Simulation summary

Formula  Symmetry  Case  Functional  Closest S-Ti contact [Å]  Closest S-Si contact [Å]  Distance from S to the nearest ideal Si lattice site (vacant) [Å]
hexagonal pentatitanium trisilicide  P63/mcm  S bound to the Si vacancy, S coordination: 9 Ti + 2 Si  r²SCAN  2.50  3.16  0.08